DFT results

1. reaction TiCpCl3* → TiCpCl2* + Cl* on Al-terminated Al3Ti(110) precovered with 2.9 CH3CH(CH2)CH3 per nm², supercell area of 1.4 nm²: harmonic transition-state theory on RPBE//rev-vdW-DF2 (remark: the program warned about an electronic state; the layer rearranges into a higher form than its reference, and a lower one may exist; the search may have missed a lower arrangement of the layer; may be too fast, as any rise to the separated fragments isn't counted; the reactant is unbound in this method, so this means little) log10 of the forward rate constant in s⁻¹ at 200 °C -1.9, log10 of the forward rate constant in s⁻¹ at 300 °C 0.4, log10 of the forward rate constant in s⁻¹ at 400 °C 2.0